| Formula | System | Functional | Remark | Result |
|---|---|---|---|---|
| clean TiN(100) | reaction Mo(CO)6 → Mo(CO)5* + CO* at a full inhibitor layer of benzotriazole (bound by benzotriazole → C6H4N3* + ½ H2; 5.0 per nm²), less one molecule per cell,, 1.78 nm² periodic slab, gas held at 10 Pa | transition-state theory on rev-vdW-DF2//r²SCAN+rVV10 | not checked against measurements; a higher saddle may lie on the way; a structure isn't fully relaxed; with estimated vibrations | lg(k_rev/s⁻¹), T = 250 °C -2.0 |
| clean tungsten (110) surface | reaction Mo(PhEt)2 → C16H19Mo* + H* (by C-H scission; Mo(PhEt)2 = bis(ethylbenzene)molybdenum) at a full inhibitor layer of aniline (bound by aniline → C6H6N* + ½ H2; 2.7 per nm²), less one molecule per cell,, 1.48 nm² periodic slab, gas held at 10 Pa | transition-state theory on r²SCAN+rVV10 | not checked against measurements; with estimated vibrations | lg(k_rev/s⁻¹), T = 250 °C 3.6 |
| β-Si3N4(0001) with 6.0 Si-H/nm² and 6.0 NH/nm² | reaction Si-H* + MoF6 → Si-F* + MoHF5, 1.50 nm² periodic slab, gas held at 10 Pa | transition-state theory on HSE06-D3(BJ)//r²SCAN+rVV10 | r2SCAN+rVV10 missed its lab check on sticking probabilities | lg(k_rev/s⁻¹), T = 250 °C -0.8; log10 of the reactive sticking probability at 250 °C -8.7 |
| clean molybdenum (110) surface | reaction Mo(CO)6 → Mo(CO)5* + CO* at a full inhibitor layer of butanethiol (bound by BuSH → C4H9S* + ½ H2; 5.9 per nm²), 1.54 nm² periodic slab, gas held at 10 Pa | transition-state theory on r²SCAN+rVV10 | not checked against measurements; a higher saddle may lie on the way; from a constrained structure, not a true saddle; other bonds change too; the inhibitors move aside, over an unknown barrier; the top is only an upper limit; the top may be a constrained point on the way into the layer; with estimated vibrations | lg(k_rev/s⁻¹), T = 250 °C -9.8 |
| amorphous HfO2 film surface with an areal OH density of 6.7/nm² | reaction MoOCl4 → MoOCl3* + Cl*, 1.19 nm² periodic slab, gas held at 10 Pa | transition-state theory on optB88-vdW//r²SCAN+rVV10 | r2SCAN+rVV10 missed its lab check on sticking probabilities; a lower path may exist; a proton moves first, over the path's highest saddle; one patch of a glass that a learned potential made; other bonds change too | lg(k_rev/s⁻¹), T = 250 °C 5.8; log10 of the reactive sticking probability at 250 °C -1.0 |
| Cu2O(100) with 5.6 bridging OH per nm² (a model of copper's native oxide), carrying the product of O-H* + CoCp2 → O-Co(C5H5)* + CpH | reaction Co(C5H5)* + H2 → CoH(C5H5)* + H* (with that H on an atom that held the fragment), 1.43 nm² periodic slab, gas held at 10 Pa | transition-state theory on rev-vdW-DF2//r²SCAN+rVV10 | not checked against measurements; a spin crossing wasn't calculated; the precursor's own reaction is doubtful | lg(k_rev/s⁻¹), T = 250 °C 1.6 |
| clean copper (111) surface | reaction HfCl4 → HfCl3* + Cl* at a full inhibitor layer of butyltrihydroxysilane (bound by Si(nBu)(OH)3 → SiC4H11O3* + ½ H2; 5.4 per nm²), 1.48 nm² periodic slab, gas held at 10 Pa | transition-state theory on optB88-vdW//r²SCAN+rVV10 | not checked against measurements; from a constrained structure, not a true saddle; includes a rearrangement of the surface; other bonds change too; the reference layer relaxed to a lower form; the top may be a constrained point on the way into the layer; with estimated vibrations | lg(k_rev/s⁻¹), T = 250 °C 2.8 |
| Co(0001) slab carrying a complete H adlayer in the fcc hollows | reaction MoCl5 → MoCl4* + Cl*, 0.84 nm² periodic slab, gas held at 10 Pa | transition-state theory on optB88-vdW//r²SCAN+rVV10 | r2SCAN+rVV10 missed its lab check on sticking probabilities; a product has no bond to the surface, and might desorb; another reaction may be faster; the saddle may be that of another motion | lg(k_rev/s⁻¹), T = 250 °C 11.3 |